(001) Au<sub>2</sub>Cu surface (I4/mmm), 5.5 Å thick film by r²SCAN -> mean distance to the nearest neighbour 2.664 Å, distance between the film's outermost nuclei 3.502 Å, shortest distance between two atoms 2.664 Å
(110) Ru<sub>2</sub>Co<sub>2</sub>NiSi<sub>10</sub> surface (C2/m), 9.1 Å thick film by r²SCAN -> mean distance to the nearest neighbour 2.291 Å, distance between the film's outermost nuclei 8.601 Å, shortest distance between two atoms 2.198 Å
FeIr2Rh (I4/mmm), (100) surface, 5.7 Å film by r²SCAN -> mean distance to the nearest neighbour 2.624 Å, distance between the film's outermost nuclei 3.747 Å, shortest distance between two atoms 2.610 Å
(100) YbAu<sub>2</sub>Si<sub>2</sub> surface (I4/mmm), 8.5 Å thick film by r²SCAN -> mean distance to the nearest neighbour 2.551 Å, distance between the film's outermost nuclei 6.704 Å, shortest distance between two atoms 2.315 Å
Sn<sub>4</sub>PtS<sub>3</sub>Se<sub>7</sub> (Cm), 2D slab, 1L by r2SCAN+rVV10 -> mean distance to the nearest neighbour 2.576 Å, height between the outermost atoms 3.228 Å, lattice constant a 3.749 Å, lattice constant b 32.25 Å
(10-10) Rh<sub>2</sub>Ga<sub>2</sub>Ge surface (P-3m1), 7.2 Å thick film by r²SCAN -> mean distance to the nearest neighbour 2.453 Å, distance between the film's outermost nuclei 5.781 Å, shortest distance between two atoms 2.378 Å
(11-20) Ti<sub>4</sub>AlSiC<sub>2</sub> surface (P-6m2), 4.5 Å thick film by r²SCAN -> mean distance to the nearest neighbour 2.176 Å, distance between the film's outermost nuclei 2.941 Å, shortest distance between two atoms 1.993 Å
(100) In<sub>4</sub>GaP<sub>4</sub>Sb surface (Imm2), 6.3 Å thick film by r²SCAN -> mean distance to the nearest neighbour 2.524 Å, distance between the film's outermost nuclei 5.199 Å, shortest distance between two atoms 2.364 Å
TiIn, film with its surfaces parallel to the (001) planes, t<sub>film</sub> ≈ 10 Å, surface ∥ parent {10-10}_hex, Cd replacing the outermost In by PBEsol -> mean distance to the nearest neighbour 2.874 Å, height between the outermost atoms 8.508 Å, distance from a replaced site to the nearest atom of the rest of the film 2.880 Å
W2Co3Ni3 (R32), (10-10) surface, 7.7 Å film by r²SCAN (remark: doubtful) -> mean distance to the nearest neighbour 2.386 Å, distance between the film's outermost nuclei 6.640 Å, shortest distance between two atoms 2.313 Å
(110) TiMo<sub>2</sub> surface (I4/mmm), 8.8 Å thick film by r²SCAN -> mean distance to the nearest neighbour 2.616 Å, distance between the film's outermost nuclei 6.504 Å, shortest distance between two atoms 2.574 Å
(11-20) Sc<sub>4</sub>C<sub>2</sub>SSe surface (P-6m2), 3.4 Å thick film by r²SCAN -> mean distance to the nearest neighbour 2.221 Å, distance between the film's outermost nuclei 2.662 Å, shortest distance between two atoms 2.078 Å